Compound; Space group; Case; Theory; Remark; Result
HfTiO4; I41md; holes; r2SCAN with spin–orbit coupling; -; "Seebeck coefficient at 300 K (doping 1e+18 per cm³) 589 μV/K; Seebeck coefficient at 300 K (doping 1e+19 per cm³) 391 μV/K; Seebeck coefficient at 300 K (doping 1e+20 per cm³) 200 μV/K; Seebeck coefficient at 300 K (doping 1e+21 per cm³) 60 μV/K"
SrHfSiO5; C2/c, No. 15; conduction electrons; HSE06 with spin–orbit coupling; -; "Seebeck coefficient at 300 K (doping 1e+18 per cm³) -439 μV/K; Seebeck coefficient at 300 K (doping 1e+19 per cm³) -246 μV/K; Seebeck coefficient at 300 K (doping 1e+20 per cm³) -91 μV/K; Seebeck coefficient at 300 K (doping 1e+21 per cm³) -42 μV/K"
orthorhombic AgTaO3; -; conduction electrons; r2SCAN with spin–orbit coupling; -; "Seebeck coefficient at 300 K (doping 1e+18 per cm³) -516 μV/K; Seebeck coefficient at 300 K (doping 1e+19 per cm³) -324 μV/K; Seebeck coefficient at 300 K (doping 1e+20 per cm³) -175 μV/K; Seebeck coefficient at 300 K (doping 1e+21 per cm³) -68 μV/K"
La2SiO4Se; Pbcm, No. 57; mobile holes (h⁺); HSE06 with spin–orbit coupling; -; "Seebeck coefficient at 300 K (doping 1e+18 per cm³) 640 μV/K; Seebeck coefficient at 300 K (doping 1e+19 per cm³) 442 μV/K; Seebeck coefficient at 300 K (doping 1e+20 per cm³) 247 μV/K; Seebeck coefficient at 300 K (doping 1e+21 per cm³) 76 μV/K"
RbCaH3; Pm-3m, No. 221; mobile holes (h⁺); r2SCAN with spin–orbit coupling; -; "Seebeck coefficient at 300 K (doping 1e+18 per cm³) 761 μV/K; Seebeck coefficient at 300 K (doping 1e+19 per cm³) 563 μV/K; Seebeck coefficient at 300 K (doping 1e+20 per cm³) 366 μV/K; Seebeck coefficient at 300 K (doping 1e+21 per cm³) 179 μV/K"
C14H16N2O8Zn; P-1; electrons; HSE06 with spin–orbit coupling; -; "Seebeck coefficient at 300 K (doping 1e+18 per cm³) -618 μV/K; Seebeck coefficient at 300 K (doping 1e+19 per cm³) -420 μV/K; Seebeck coefficient at 300 K (doping 1e+20 per cm³) -224 μV/K; Seebeck coefficient at 300 K (doping 1e+21 per cm³) -48 μV/K"
ZnAl2SeS3; P1, No. 1; conduction electrons; r2SCAN with spin–orbit coupling; -; "Seebeck coefficient at 300 K (doping 1e+18 per cm³) -389 μV/K; Seebeck coefficient at 300 K (doping 1e+19 per cm³) -203 μV/K; Seebeck coefficient at 300 K (doping 1e+20 per cm³) -94 μV/K; Seebeck coefficient at 300 K (doping 1e+21 per cm³) -35 μV/K"
K2SiP2; Ibam, No. 72; mobile holes (h⁺); HSE06 with spin–orbit coupling; -; "Seebeck coefficient at 300 K (doping 1e+18 per cm³) 571 μV/K; Seebeck coefficient at 300 K (doping 1e+19 per cm³) 374 μV/K; Seebeck coefficient at 300 K (doping 1e+20 per cm³) 192 μV/K; Seebeck coefficient at 300 K (doping 1e+21 per cm³) 60 μV/K"
TlAlCl4; Pnma, No. 62; mobile holes (h⁺); r2SCAN with spin–orbit coupling; -; "Seebeck coefficient at 300 K (doping 1e+18 per cm³) 658 μV/K; Seebeck coefficient at 300 K (doping 1e+19 per cm³) 460 μV/K; Seebeck coefficient at 300 K (doping 1e+20 per cm³) 264 μV/K; Seebeck coefficient at 300 K (doping 1e+21 per cm³) 90 μV/K"
SrY2O4; Fd-3m, No. 227; conduction electrons; HSE06 with spin–orbit coupling; -; "Seebeck coefficient at 300 K (doping 1e+18 per cm³) -393 μV/K; Seebeck coefficient at 300 K (doping 1e+19 per cm³) -203 μV/K; Seebeck coefficient at 300 K (doping 1e+20 per cm³) -63 μV/K"
Na5WO4N; Cmc2_1, No. 36; mobile holes (h⁺); r2SCAN with spin–orbit coupling; The holes are so heavy that they may hop rather than move in bands, which the calculation assumes; "Seebeck coefficient at 300 K (doping 1e+18 per cm³) 790 μV/K; Seebeck coefficient at 300 K (doping 1e+19 per cm³) 592 μV/K; Seebeck coefficient at 300 K (doping 1e+20 per cm³) 394 μV/K; Seebeck coefficient at 300 K (doping 1e+21 per cm³) 200 μV/K"
In3AlF6; Fmmm, No. 69; mobile holes (h⁺); r2SCAN with spin–orbit coupling; The undoped crystal's own electrons and holes change the coefficient by 10 μV/K or more up to 10¹⁸ per cm³ at 900 K, and the second set's often at heavier doping and lower temperature too. Those values hang on the gap, and on giving electrons and holes the same relaxation time. r2SCAN usually makes a gap too narrow. HSE06 gives these bands a gap of 1.75 eV; "Seebeck coefficient at 300 K (doping 1e+18 per cm³) 545 μV/K; Seebeck coefficient at 300 K (doping 1e+19 per cm³) 349 μV/K; Seebeck coefficient at 300 K (doping 1e+20 per cm³) 165 μV/K; Seebeck coefficient at 300 K (doping 1e+21 per cm³) 35 μV/K"
TcP3; Pnma, No. 62; conduction electrons; r2SCAN with spin–orbit coupling; The undoped crystal's own electrons and holes change the coefficient by 10 μV/K or more up to 10¹⁹ per cm³ at 600 K and up to 10²⁰ at 900 K, and the second set's often at heavier doping and lower temperature too. Those values hang on the gap, and on giving electrons and holes the same relaxation time. r2SCAN usually makes a gap too narrow. HSE06 gives these bands a gap of 0.90 eV; "Seebeck coefficient at 300 K (doping 1e+18 per cm³) -639 μV/K; Seebeck coefficient at 300 K (doping 1e+19 per cm³) -442 μV/K; Seebeck coefficient at 300 K (doping 1e+20 per cm³) -251 μV/K; Seebeck coefficient at 300 K (doping 1e+21 per cm³) -105 μV/K"
δ-Y2Si2O7; Pnma, No. 62; conduction electrons; r2SCAN with spin–orbit coupling; -; "Seebeck coefficient at 300 K (doping 1e+18 per cm³) -400 μV/K; Seebeck coefficient at 300 K (doping 1e+19 per cm³) -209 μV/K; Seebeck coefficient at 300 K (doping 1e+20 per cm³) -68 μV/K; Seebeck coefficient at 300 K (doping 1e+21 per cm³) -18 μV/K"
In2Si2O7; C2/m; electrons; HSE06 with spin–orbit coupling; -; "Seebeck coefficient at 300 K (doping 1e+18 per cm³) -371 μV/K; Seebeck coefficient at 300 K (doping 1e+19 per cm³) -184 μV/K; Seebeck coefficient at 300 K (doping 1e+20 per cm³) -54 μV/K"
Si2Te; Cmcm, No. 63; mobile holes (h⁺); r2SCAN with spin–orbit coupling; The undoped crystal's own electrons and holes change the coefficient by 10 μV/K or more up to 10²⁰ per cm³ at 300 K, up to 10²⁰ at 600 K and up to 10²⁰ at 900 K, and the second set's often at heavier doping and lower temperature too. Those values, of which some even have their sign reversed, hang on the overlap, and on giving electrons and holes the same relaxation time. r2SCAN can close a real gap. HSE06 gives these bands a gap of 0.05 eV; "Seebeck coefficient at 300 K (doping 1e+18 per cm³) 11 μV/K; Seebeck coefficient at 300 K (doping 1e+19 per cm³) 14 μV/K; Seebeck coefficient at 300 K (doping 1e+20 per cm³) 25 μV/K; Seebeck coefficient at 300 K (doping 1e+21 per cm³) 28 μV/K"
tetragonal Cu2CdGeSe4; -; conduction electrons; r2SCAN with spin–orbit coupling; The undoped crystal's own electrons and holes change the coefficient by 10 μV/K or more up to 10¹⁸ per cm³ at 600 K and up to 10¹⁹ at 900 K, and the second set's often at heavier doping and lower temperature too. Those values hang on the gap, and on giving electrons and holes the same relaxation time. r2SCAN usually makes a gap too narrow. HSE06 gives these bands a gap of 0.82 eV; "Seebeck coefficient at 300 K (doping 1e+18 per cm³) -118 μV/K; Seebeck coefficient at 300 K (doping 1e+19 per cm³) -51 μV/K"
Mg4CdS5; P3m1, No. 156; mobile holes (h⁺); HSE06 with spin–orbit coupling; -; "Seebeck coefficient at 300 K (doping 1e+18 per cm³) 486 μV/K; Seebeck coefficient at 300 K (doping 1e+19 per cm³) 292 μV/K; Seebeck coefficient at 300 K (doping 1e+20 per cm³) 123 μV/K; Seebeck coefficient at 300 K (doping 1e+21 per cm³) 30 μV/K"
ZnInAlSe4; I-4; electrons; HSE06 with spin–orbit coupling; -; "Seebeck coefficient at 300 K (doping 1e+18 per cm³) -284 μV/K; Seebeck coefficient at 300 K (doping 1e+19 per cm³) -115 μV/K; Seebeck coefficient at 300 K (doping 1e+20 per cm³) -31 μV/K"
In2Te3; I4_1md, No. 109; conduction electrons; r2SCAN with spin–orbit coupling; -; "Seebeck coefficient at 300 K (doping 1e+18 per cm³) -508 μV/K; Seebeck coefficient at 300 K (doping 1e+19 per cm³) -312 μV/K; Seebeck coefficient at 300 K (doping 1e+20 per cm³) -138 μV/K; Seebeck coefficient at 300 K (doping 1e+21 per cm³) -41 μV/K"
ZnInGaSe4; I-4, No. 82; conduction electrons; HSE06 with spin–orbit coupling; -; "Seebeck coefficient at 300 K (doping 1e+18 per cm³) -258 μV/K; Seebeck coefficient at 300 K (doping 1e+19 per cm³) -97 μV/K; Seebeck coefficient at 300 K (doping 1e+20 per cm³) -26 μV/K"
K2C2O4·H2O; C2/c, No. 15; mobile holes (h⁺); HSE06 with spin–orbit coupling; The holes are so heavy that they may hop rather than move in bands, which the calculation assumes; "Seebeck coefficient at 300 K (doping 1e+18 per cm³) 778 μV/K; Seebeck coefficient at 300 K (doping 1e+19 per cm³) 579 μV/K; Seebeck coefficient at 300 K (doping 1e+20 per cm³) 381 μV/K; Seebeck coefficient at 300 K (doping 1e+21 per cm³) 186 μV/K"
AgCoS2; R-3m; electrons; HSE06 with spin–orbit coupling; -; "Seebeck coefficient at 300 K (doping 1e+18 per cm³) -558 μV/K; Seebeck coefficient at 300 K (doping 1e+19 per cm³) -361 μV/K; Seebeck coefficient at 300 K (doping 1e+20 per cm³) -176 μV/K; Seebeck coefficient at 300 K (doping 1e+21 per cm³) -60 μV/K"
HgAsP; R3m, No. 160; conduction electrons; r2SCAN with spin–orbit coupling; The undoped crystal's own electrons and holes change the coefficient by 10 μV/K or more up to 10¹⁸ per cm³ at 600 K and up to 10¹⁹ at 900 K, and the second set's often at heavier doping and lower temperature too. Those values hang on the gap, and on giving electrons and holes the same relaxation time. r2SCAN usually makes a gap too narrow. HSE06 gives these bands a gap of 0.70 eV; "Seebeck coefficient at 300 K (doping 1e+18 per cm³) -461 μV/K; Seebeck coefficient at 300 K (doping 1e+19 per cm³) -272 μV/K; Seebeck coefficient at 300 K (doping 1e+20 per cm³) -118 μV/K; Seebeck coefficient at 300 K (doping 1e+21 per cm³) -38 μV/K"